compound, space group, system, experimental value, theory, remark, result
N₂ScY, "R3̄m, No. 166", -, -, r²SCAN, -, ΔHf -2.07 eV atom⁻¹
Mo₃Ni₂Ru₃, "P4mm, No. 99", lattice parameters set to W₃Mo₃Ni₂ values, -, MS0, -, computed band gap 0.00 eV
Co₆FePd, "Cmmm, No. 65", -, -, HSE03, -, total magnetic moment per atom 1.96 μB/atom
Cd₂Mg₂SeTe₃, "Amm2, No. 38", -, -, r2SCANh, -, computed band gap 2.21 eV
Al₂BaO₆Sn, "P4/mmm, No. 123", -, -, SevenNet-0 (machine-learned potential), without LO-TO splitting, highest optical phonon frequency at Γ 775 cm^-1
NiO₃Pt₃S₅Sr, "Cm, No. 8", -, -, r²SCAN, -, mean atomic volume 20.0 A^3/atom
CrCo2Ni9, P4/mmm, -, -, GGA-PBEsol, -, lowest ω_opt(Γ) (< 0 if imaginary) 118.9 cm^-1
HfO₆Sc₂Sr, "P4/mmm, No. 123", -, -, TASK, -, computed min. direct gap 2.684 eV
CCa₂Fe₂Pb₂, "C2/m, No. 12", -, -, r²SCAN, -, lattice parameter a 11.37 Å; b lattice parameter 4.223 Å; c-axis length 7.458 Å; mass per unit volume 7.207 g/cc; mean nearest-neighbor separation 2.261 Å; β (conventional cell) 127.3 degrees
PdRu₆Sn₄, "P3m1, No. 156", under 9 GPa, -, GGA-PBEsol, -, total magnetic moment per atom 0.00 μB/atom
C₁₈H₁₄O₂Se₂, "P1̄, No. 2", ε_biax = +1.5% in the (001) plane, -, r2SCAN+D3(BJ), doubtful, electron effective mass m* 1.08 m₀
In2Ga2SSe3, Pm, -3.6% biaxial strain in the (001) plane, -, vdW-DF-C09, -, directionally averaged hole effective mass (harmonic mean) 0.369 m₀
Au₂BiSn, "Pmmn, No. 59", -, -, GGA-PBEsol, -, mean atomic volume 23.8 A^3/atom
Cd₅Se₃Te₄Zn₂, "R3m, No. 160", -, -, rMS-RPBEl, doubtful: it includes the strain energy of another functional's geometry, ΔHf -0.48 eV atom⁻¹
MgSn4Se5, I4/m, -, -, HSE, -, computed band gap 0.63 eV
MoB, I41/amd, at 10 GPa, "MoB (α, I41/amd) at ambient pressure: band gap 0 eV (metallic, no gap)", r²SCAN, -, computed band gap 0.00 eV